Relaxed structures from a DFT study of these cases, among others:
- a parallel bilayer of GaSe-type InS on SnSe2 in AbC AbbA stacking; sites lettered from the bottom, anions in capitals, strained to a common lattice
- a parallel bilayer of GaSe-type InS on SnSe2 in AbC BccB stacking; sites lettered from the bottom, anions in capitals, strained to a common lattice
- a parallel bilayer of GaSe-type InS on SnSe2 midway between AbC AbbA and AbC BccB stacking; sites lettered from the bottom, anions in capitals, strained to a common lattice
- a parallel bilayer of GaSe-type InS on SnSe2 in AbC CaaC stacking; sites lettered from the bottom, anions in capitals, strained to a common lattice
- a parallel bilayer of GaSe-type InS on SnSe2 sliding from AbC AbbA to AbC BccB stacking; sites lettered from the bottom, anions in capitals, strained to a common lattice
- a parallel bilayer of GaSe-type InS on SnSe2 with its upper layer shifted 1/6 of the cell's long diagonal from AbC CaaC stacking; sites lettered from the bottom, anions in capitals, strained to a common lattice
- a parallel bilayer of GaSe-type InS on SnSe2 with its upper layer shifted 5/12 of the cell's long diagonal from AbC CaaC stacking; sites lettered from the bottom, anions in capitals, strained to a common lattice
- a parallel bilayer of GaSe-type InS on SnSe2 with its upper layer shifted 7/12 of the cell's long diagonal from AbC CaaC stacking; sites lettered from the bottom, anions in capitals, strained to a common lattice

They can include metastable forms, forms that only their symmetry keeps from distorting, and reference structures, such as a clean host or a free molecule. Many lattices were held, and may come from another functional.

A free-standing sheet (2 Se and 1 Sn atoms), relaxed in r2SCAN+rVV10:
3
Lattice="3.3219 -1.9179 0 3.3219 1.9179 0 0 0 18" pbc="T T F"
Se 0 0 7.427
Sn 2.215 0 9
Se 4.429 0 10.573

A free-standing sheet (2 In and 2 S atoms), relaxed in r2SCAN+rVV10:
4
Lattice="3.3219 -1.9179 0 3.3219 1.9179 0 0 0 20" pbc="T T F"
S 0 0 7.41
In 2.215 0 8.605
In 2.215 0 11.395
S 0 0 12.59

A free-standing sheet (2 In, 2 S, 2 Se and 1 Sn atoms), relaxed in r2SCAN+rVV10:
7
Lattice="3.3219 -1.9179 0 3.3219 1.9179 0 0 0 26" pbc="T T F"
Se 0 0 6.909
Sn 2.215 0 8.483
Se 4.429 0 10.059
S 4.429 0 13.883
In 0 0 15.079
In 0 0 17.869
S 4.429 0 19.064

A free-standing sheet (2 In, 2 S, 2 Se and 1 Sn atoms), relaxed in r2SCAN+rVV10 with the layers' lateral shift held:
7
Lattice="3.3219 -1.9179 0 3.3219 1.9179 0 0 0 26" pbc="T T F"
Se 0.008 0 7.079
Sn 2.219 0 8.653
Se 4.416 0 10.229
S 5.56 0 13.735
In 1.126 0 14.93
In 1.086 0 17.72
S 5.516 0 18.915

A free-standing sheet (2 In, 2 S, 2 Se and 1 Sn atoms), relaxed in r2SCAN+rVV10:
7
Lattice="3.3219 -1.9179 0 3.3219 1.9179 0 0 0 26" pbc="T T F"
Se 0 0 7.286
Sn 2.215 0 8.86
Se 4.429 0 10.435
S 0 0 13.508
In 2.215 0 14.702
In 2.215 0 17.494
S 0 0 18.688

A free-standing sheet (2 In, 2 S, 2 Se and 1 Sn atoms), relaxed in r2SCAN+rVV10 with the layers' lateral shift held:
7
Lattice="3.3219 -1.9179 0 3.3219 1.9179 0 0 0 26" pbc="T T F"
Se 6.638 0 7.252
Sn 2.211 0 8.825
Se 4.439 0 10.4
S 0.545 0 13.553
In 2.763 0 14.747
In 2.775 0 17.539
S 0.561 0 18.733

A free-standing sheet (2 In, 2 S, 2 Se and 1 Sn atoms), relaxed in r2SCAN+rVV10 with the layers' lateral shift held:
7
Lattice="3.3219 -1.9179 0 3.3219 1.9179 0 0 0 26" pbc="T T F"
Se 6.64 0 7.218
Sn 2.213 0 8.791
Se 4.435 0 10.366
S 1.111 0 13.585
In 3.327 0 14.779
In 3.317 0 17.57
S 1.103 0 18.765

A free-standing sheet (2 In, 2 S, 2 Se and 1 Sn atoms), relaxed in r2SCAN+rVV10 with the layers' lateral shift held:
7
Lattice="3.3219 -1.9179 0 3.3219 1.9179 0 0 0 26" pbc="T T F"
Se 0 0 7.242
Sn 2.215 0 8.815
Se 4.428 0 10.389
S 1.675 0 13.562
In 3.889 0 14.755
In 3.861 0 17.546
S 1.647 0 18.741

A free-standing sheet (2 In, 2 S, 2 Se and 1 Sn atoms), relaxed in r2SCAN+rVV10:
7
Lattice="3.3219 -1.9179 0 3.3219 1.9179 0 0 0 26" pbc="T T F"
Se 0 0 7.269
Sn 2.215 0 8.842
Se 4.429 0 10.416
S 2.215 0 13.523
In 4.429 0 14.715
In 4.429 0 17.506
S 2.215 0 18.701

A free-standing sheet (2 In, 2 S, 2 Se and 1 Sn atoms), relaxed in r2SCAN+rVV10 with the layers' lateral shift held:
7
Lattice="3.3219 -1.9179 0 3.3219 1.9179 0 0 0 26" pbc="T T F"
Se 6.638 0 7.078
Sn 2.211 0 8.652
Se 4.439 0 10.227
S 3.296 0 13.736
In 5.514 0 14.93
In 5.561 0 17.721
S 3.346 0 18.916

A free-standing sheet (2 Se and 1 Sn atoms), relaxed in rev-vdW-DF2:
3
Lattice="3.3421 -1.9295 0 3.3421 1.9295 0 0 0 18" pbc="T T F"
Se 0 0 7.403
Sn 2.228 0 9
Se 4.456 0 10.597

A free-standing sheet (2 In and 2 S atoms), relaxed in rev-vdW-DF2:
4
Lattice="3.3421 -1.9295 0 3.3421 1.9295 0 0 0 20" pbc="T T F"
S 0 0 7.388
In 2.228 0 8.599
In 2.228 0 11.401
S 0 0 12.612

A free-standing sheet (2 In, 2 S, 2 Se and 1 Sn atoms), relaxed in rev-vdW-DF2:
7
Lattice="3.3421 -1.9295 0 3.3421 1.9295 0 0 0 26" pbc="T T F"
Se 0 0 6.919
Sn 2.228 0 8.518
Se 4.456 0 10.119
S 4.456 0 13.842
In 0 0 15.055
In 0 0 17.858
S 4.456 0 19.069

A free-standing sheet (2 In, 2 S, 2 Se and 1 Sn atoms), relaxed in rev-vdW-DF2 with the layers' lateral shift held:
7
Lattice="3.3421 -1.9295 0 3.3421 1.9295 0 0 0 26" pbc="T T F"
Se 0.011 0 7.087
Sn 2.234 0 8.686
Se 4.439 0 10.287
S 5.596 0 13.693
In 1.135 0 14.907
In 1.091 0 17.71
S 5.547 0 18.921

A free-standing sheet (2 In, 2 S, 2 Se and 1 Sn atoms), relaxed in rev-vdW-DF2:
7
Lattice="3.3421 -1.9295 0 3.3421 1.9295 0 0 0 26" pbc="T T F"
Se 0 0 7.313
Sn 2.228 0 8.911
Se 4.456 0 10.511
S 0 0 13.45
In 2.228 0 14.664
In 2.228 0 17.469
S 0 0 18.68

A free-standing sheet (2 In, 2 S, 2 Se and 1 Sn atoms), relaxed in rev-vdW-DF2 with the layers' lateral shift held:
7
Lattice="3.3421 -1.9295 0 3.3421 1.9295 0 0 0 26" pbc="T T F"
Se 6.675 0 7.279
Sn 2.223 0 8.877
Se 4.47 0 10.478
S 0.546 0 13.496
In 2.778 0 14.709
In 2.794 0 17.513
S 0.566 0 18.724

A free-standing sheet (2 In, 2 S, 2 Se and 1 Sn atoms), relaxed in rev-vdW-DF2 with the layers' lateral shift held:
7
Lattice="3.3421 -1.9295 0 3.3421 1.9295 0 0 0 26" pbc="T T F"
Se 6.678 0 7.23
Sn 2.226 0 8.828
Se 4.464 0 10.428
S 1.118 0 13.539
In 3.348 0 14.753
In 3.337 0 17.557
S 1.11 0 18.768

A free-standing sheet (2 In, 2 S, 2 Se and 1 Sn atoms), relaxed in rev-vdW-DF2 with the layers' lateral shift held:
7
Lattice="3.3421 -1.9295 0 3.3421 1.9295 0 0 0 26" pbc="T T F"
Se 6.683 0 7.251
Sn 2.229 0 8.848
Se 4.456 0 10.447
S 1.686 0 13.519
In 3.913 0 14.732
In 3.884 0 17.535
S 1.657 0 18.746

A free-standing sheet (2 In, 2 S, 2 Se and 1 Sn atoms), relaxed in rev-vdW-DF2:
7
Lattice="3.3421 -1.9295 0 3.3421 1.9295 0 0 0 26" pbc="T T F"
Se 0 0 7.276
Sn 2.228 0 8.872
Se 4.456 0 10.472
S 2.228 0 13.482
In 4.456 0 14.693
In 4.456 0 17.497
S 2.228 0 18.708

A free-standing sheet (2 In, 2 S, 2 Se and 1 Sn atoms), relaxed in rev-vdW-DF2 with the layers' lateral shift held:
7
Lattice="3.3421 -1.9295 0 3.3421 1.9295 0 0 0 26" pbc="T T F"
Se 6.677 0 7.08
Sn 2.223 0 8.678
Se 4.468 0 10.279
S 3.314 0 13.699
In 5.546 0 14.912
In 5.596 0 17.716
S 3.368 0 18.927

A free-standing sheet (2 Se and 1 Sn atoms), relaxed in optB86b-vdW:
3
Lattice="3.3337 -1.9247 0 3.3337 1.9247 0 0 0 18" pbc="T T F"
Se 0 0 7.402
Sn 2.222 0 9
Se 4.445 0 10.598

A free-standing sheet (2 In and 2 S atoms), relaxed in optB86b-vdW:
4
Lattice="3.3337 -1.9247 0 3.3337 1.9247 0 0 0 20" pbc="T T F"
S 0 0 7.387
In 2.222 0 8.602
In 2.222 0 11.398
S 0 0 12.613

A free-standing sheet (2 In, 2 S, 2 Se and 1 Sn atoms), relaxed in optB86b-vdW:
7
Lattice="3.3337 -1.9247 0 3.3337 1.9247 0 0 0 26" pbc="T T F"
Se 0 0 6.922
Sn 2.222 0 8.522
Se 4.445 0 10.124
S 4.445 0 13.837
In 0 0 15.054
In 0 0 17.852
S 4.445 0 19.067

A free-standing sheet (2 In, 2 S, 2 Se and 1 Sn atoms), relaxed in optB86b-vdW with the layers' lateral shift held:
7
Lattice="3.3337 -1.9247 0 3.3337 1.9247 0 0 0 26" pbc="T T F"
Se 0.011 0 7.087
Sn 2.228 0 8.686
Se 4.428 0 10.289
S 5.584 0 13.691
In 1.134 0 14.909
In 1.086 0 17.707
S 5.531 0 18.922

A free-standing sheet (2 In, 2 S, 2 Se and 1 Sn atoms), relaxed in optB86b-vdW:
7
Lattice="3.3337 -1.9247 0 3.3337 1.9247 0 0 0 26" pbc="T T F"
Se 0 0 7.305
Sn 2.222 0 8.905
Se 4.445 0 10.505
S 0 0 13.454
In 2.222 0 14.672
In 2.222 0 17.472
S 0 0 18.687

A free-standing sheet (2 In, 2 S, 2 Se and 1 Sn atoms), relaxed in optB86b-vdW with the layers' lateral shift held:
7
Lattice="3.3337 -1.9247 0 3.3337 1.9247 0 0 0 26" pbc="T T F"
Se 6.659 0 7.272
Sn 2.218 0 8.871
Se 4.458 0 10.472
S 0.545 0 13.5
In 2.771 0 14.717
In 2.787 0 17.516
S 0.565 0 18.731

A free-standing sheet (2 In, 2 S, 2 Se and 1 Sn atoms), relaxed in optB86b-vdW with the layers' lateral shift held:
7
Lattice="3.3337 -1.9247 0 3.3337 1.9247 0 0 0 26" pbc="T T F"
Se 6.662 0 7.226
Sn 2.22 0 8.824
Se 4.453 0 10.426
S 1.115 0 13.541
In 3.339 0 14.758
In 3.329 0 17.557
S 1.107 0 18.772

A free-standing sheet (2 In, 2 S, 2 Se and 1 Sn atoms), relaxed in optB86b-vdW with the layers' lateral shift held:
7
Lattice="3.3337 -1.9247 0 3.3337 1.9247 0 0 0 26" pbc="T T F"
Se -0.001 0 7.246
Sn 2.223 0 8.845
Se 4.445 0 10.445
S 1.682 0 13.521
In 3.904 0 14.737
In 3.874 0 17.535
S 1.652 0 18.75

A free-standing sheet (2 In, 2 S, 2 Se and 1 Sn atoms), relaxed in optB86b-vdW:
7
Lattice="3.3337 -1.9247 0 3.3337 1.9247 0 0 0 26" pbc="T T F"
Se 0 0 7.272
Sn 2.222 0 8.869
Se 4.445 0 10.47
S 2.222 0 13.483
In 4.445 0 14.698
In 4.445 0 17.497
S 2.222 0 18.712

A free-standing sheet (2 In, 2 S, 2 Se and 1 Sn atoms), relaxed in optB86b-vdW with the layers' lateral shift held:
7
Lattice="3.3337 -1.9247 0 3.3337 1.9247 0 0 0 26" pbc="T T F"
Se 6.66 0 7.081
Sn 2.218 0 8.68
Se 4.457 0 10.282
S 3.304 0 13.697
In 5.531 0 14.914
In 5.584 0 17.712
S 3.361 0 18.927

A free-standing sheet (2 Se and 1 Sn atoms), relaxed in LDA:
3
Lattice="3.2802 -1.8938 0 3.2802 1.8938 0 0 0 18" pbc="T T F"
Se 0 0 7.423
Sn 2.187 0 9
Se 4.374 0 10.577

A free-standing sheet (2 In and 2 S atoms), relaxed in LDA:
4
Lattice="3.2802 -1.8938 0 3.2802 1.8938 0 0 0 20" pbc="T T F"
S 0 0 7.431
In 2.187 0 8.628
In 2.187 0 11.372
S 0 0 12.569

A free-standing sheet (2 In, 2 S, 2 Se and 1 Sn atoms), relaxed in LDA:
7
Lattice="3.2802 -1.8938 0 3.2802 1.8938 0 0 0 26" pbc="T T F"
Se 0 0 7.023
Sn 2.187 0 8.6
Se 4.374 0 10.181
S 4.374 0 13.834
In 0 0 15.034
In 0 0 17.778
S 4.374 0 18.975

A free-standing sheet (2 In, 2 S, 2 Se and 1 Sn atoms), relaxed in LDA with the layers' lateral shift held:
7
Lattice="3.2802 -1.8938 0 3.2802 1.8938 0 0 0 26" pbc="T T F"
Se 0.009 0 7.2
Sn 2.192 0 8.777
Se 4.36 0 10.359
S 5.488 0 13.679
In 1.11 0 14.879
In 1.075 0 17.624
S 5.448 0 18.821

A free-standing sheet (2 In, 2 S, 2 Se and 1 Sn atoms), relaxed in LDA:
7
Lattice="3.2802 -1.8938 0 3.2802 1.8938 0 0 0 26" pbc="T T F"
Se 0 0 7.468
Sn 2.187 0 9.045
Se 4.374 0 10.627
S 0 0 13.405
In 2.187 0 14.608
In 2.187 0 17.355
S 0 0 18.552

A free-standing sheet (2 In, 2 S, 2 Se and 1 Sn atoms), relaxed in LDA with the layers' lateral shift held:
7
Lattice="3.2802 -1.8938 0 3.2802 1.8938 0 0 0 26" pbc="T T F"
Se 6.55 0 7.423
Sn 2.182 0 9
Se 4.388 0 10.583
S 0.537 0 13.459
In 2.727 0 14.661
In 2.742 0 17.407
S 0.555 0 18.604

A free-standing sheet (2 In, 2 S, 2 Se and 1 Sn atoms), relaxed in LDA with the layers' lateral shift held:
7
Lattice="3.2802 -1.8938 0 3.2802 1.8938 0 0 0 26" pbc="T T F"
Se 6.553 0 7.371
Sn 2.184 0 8.948
Se 4.383 0 10.53
S 1.1 0 13.504
In 3.288 0 14.706
In 3.272 0 17.452
S 1.086 0 18.649

A free-standing sheet (2 In, 2 S, 2 Se and 1 Sn atoms), relaxed in LDA with the layers' lateral shift held:
7
Lattice="3.2802 -1.8938 0 3.2802 1.8938 0 0 0 26" pbc="T T F"
Se 6.559 0 7.392
Sn 2.187 0 8.968
Se 4.375 0 10.55
S 1.658 0 13.484
In 3.844 0 14.685
In 3.809 0 17.43
S 1.623 0 18.627

A free-standing sheet (2 In, 2 S, 2 Se and 1 Sn atoms), relaxed in LDA:
7
Lattice="3.2802 -1.8938 0 3.2802 1.8938 0 0 0 26" pbc="T T F"
Se 0 0 7.423
Sn 2.187 0 8.999
Se 4.374 0 10.58
S 2.187 0 13.443
In 4.374 0 14.643
In 4.374 0 17.388
S 2.187 0 18.585

A free-standing sheet (2 In, 2 S, 2 Se and 1 Sn atoms), relaxed in LDA with the layers' lateral shift held:
7
Lattice="3.2802 -1.8938 0 3.2802 1.8938 0 0 0 26" pbc="T T F"
Se 6.555 0 7.195
Sn 2.183 0 8.772
Se 4.382 0 10.353
S 3.256 0 13.684
In 5.446 0 14.883
In 5.49 0 17.628
S 3.303 0 18.825

A free-standing sheet (2 In, 2 S, 2 Se and 1 Sn atoms), relaxed in r2SCAN+rVV10 with the layers' lateral shift held:
7
Lattice="3.3219 -1.9179 0 3.3219 1.9179 0 0 0 26" pbc="T T F"
Se 3.319 1.91 7.162
Sn 2.213 -0.004 8.736
Se 4.433 0.013 10.311
S 1.111 0.451 13.641
In 3.326 0.455 14.836
In 3.318 0.506 17.626
S 1.104 0.506 18.821
